Rh3PtAl4 (space group Pmmm) by DFT-PBEsol => energy of formation -1.05 eV per atom
TaNbV2N4 (space group Pmm2) by r2SCAN+SOC => energy of formation -1.31 eV per atom
Au-Zn compound Au<sub>3</sub>Zn (space group No. 221) by DFT-PBEsol => energy of formation -0.13 eV per atom
ZnGeSe<sub>3</sub> (space group No. 148) by r2SCAN+rVV10 (remark: doubtful: it includes the strain energy of another functional's geometry) => energy of formation -0.32 eV per atom
Ti-Rh-Cu compound TiRhCu<sub>4</sub> (space group No. 216) by SOGGA => energy of formation -0.17 eV per atom
Sr6N2BiSb (space group Fm-3m) by PET-OMAD-S (machine-learned potential) => energy of formation -0.98 eV per atom
MoCrSi<sub>3</sub>C<sub>5</sub> (space group No. 160) by DFT-PBEsol => energy of formation 0.17 eV per atom
K2CaHfS4 (space group P2/m) by PET-OMat-S (machine-learned potential) => energy of formation -1.65 eV per atom
francium sodium bromide (Fr<sub>2</sub>Na<sub>3</sub>Br<sub>5</sub>) (space group No. 12) by r2SCAN+D3(BJ)-ATM (remark: doubtful: it includes the strain energy of another functional's geometry) => energy of formation -1.99 eV per atom
Ti-Rh-Pd-Ag compound TiRhPdAg (space group No. 47) by optPBE-vdW => energy of formation -0.41 eV per atom
CaGeP<sub>2</sub>O<sub>8</sub> (space group No. 12) by DFT (LDA) => energy of formation -2.59 eV per atom
NbVO5 (space group P4/nmm) by DFT-HSE06 => energy of formation -2.59 eV per atom
Hf-Rh-In compound Hf<sub>4</sub>RhIn (space group No. 123) by PET-OMAD-S (machine-learned potential) => energy of formation -0.41 eV per atom
Co2MnNiB2 (space group Fmm2) by DFT-r2SCAN => energy of formation -0.30 eV per atom
tantalum molybdenum nitride (Ta<sub>5</sub>MoN<sub>6</sub>) (space group No. 174) by DFT-PBEsol => energy of formation -1.15 eV per atom
barium hafnium phosphide (BaHfP<sub>2</sub>) (space group No. 166) by SCAN (remark: doubtful: it includes the strain energy of another functional's geometry) => energy of formation -1.27 eV per atom